Computed values

crystal; symmetry; method; remark; result
rhombohedral LaTl2CsF6; R3, No. 146; r2SCAN; -; conduction-band effective mass 0.66 m₀
monoclinic Ta4TiSr3O15; Pc, No. 7; r2SCAN; -; "per-atom electron population of the occupied Ti(3d) states 2.0; occupied Ti 3d band center relative to the valence band maximum -3.11 eV; per-atom electron population of the occupied Ta(5d) states 2.3; occupied Ta 5d band center relative to the valence band maximum -4.01 eV; per-atom electron population of the occupied O(2p) states 5.0; occupied O 2p band center relative to the valence band maximum -2.47 eV"
hexagonal Nd3WO9B; P6_3, No. 173; r2SCAN; 4f levels left out; "band gap pressure coefficient 3.7 meV/GPa; calculated bandgap volume deformation potential α_V -0.49 eV; bulk modulus B 133 GPa"
LaZrTa3O11; C2; r2SCAN; -; "per-atom electron population of the occupied La(5d) states 1.0; occupied La 5d band center relative to the valence band maximum -2.93 eV; per-atom electron population of the occupied La(4f) states 0.2; occupied La 4f band center relative to the valence band maximum -1.85 eV; per-atom electron population of the occupied Zr(4d) states 1.7; occupied Zr 4d band center relative to the valence band maximum -3.25 eV"